Simulation summary

Formula & Space group & Case & Functional & Defect's formation energy in mid-gap, under the growth that favours it [eV] & Interstitial's formation energy in mid-gap, from its element [eV] \\
\hline
Al7 Ga1 O12 & R$\bar{3}$ & cadmium interstitial & the study of a defect (r²SCAN, against HSE06's band edges) & 8.52 & 8.52 \\
S2 Ti1 & R$\bar{3}$m & beryllium interstitial & the study of a defect (r²SCAN+rVV10, against HSE06's band edges) & 1.47 & -0.81 \\